At the SOGGA level, CoCuNiSn [Amm2, no. 38] ((1,1) superlattice) shows a magnetization M of 0.03 μ_B/atom.
According to DFT-PBEsol, CoInMgNi [F4̄3m, no. 216] has a magnetization M of 0.07 μ_B/atom.
According to MGGAC, Cr₂P (dichromium phosphide) [Fm3̄m, no. 225] has a magnetization M of 1.93 μ_B/atom.
According to DFT (LDA), AsPS₂U₂ [P4/nmm, no. 129] ((2,2) superlattice) has a magnetization M of 0.67 μ_B/atom.
According to DFT-PBEsol, VSnO4 [P-421m] (2 + 2 superlattice) has a magnetization M of 0.17 μ_B/atom.
According to HSE03, Co₂GaGe [Fm3̄m, no. 225] has a magnetization M of 0.46 μ_B/atom.
At the rVV10 level, a 2D sheet of Ga₂Mn₂Se₅ (remark: not the ground state) shows a magnetization M of 1.05 μ_B/atom.
At the DFT-HSE06 level, Fe₂MgNb [Fm3̄m, no. 225] shows a magnetization M of 1.26 μ_B/atom.
At the DFT-PBEsol level, CoNiGa2 [P4/mmm] (3 + 3 superlattice) shows a magnetization M of 0.04 μ_B/atom.
At the DFT-PBEsol level, wolframite-type manganese molybdate shows a magnetization M of 0.83 μ_B/atom.
According to DFT-r2SCAN, Al₄Co₂Ni₃Pt₃ [Pm, no. 6] ((1,1) superlattice) has a magnetization M of 0.32 μ_B/atom.
According to HLE17, Ti6CN2 [P-31m] (remark: doubtful) has a magnetization M of 0.30 μ_B/atom.